Calculated properties

Formula	Space group	Case	Functional	Calculated energy gap [eV]
Ag₃Cu₃Sn₂ intermetallic	Pmm2	[010], [001] shear strain component = +1.5%	PBE	0.00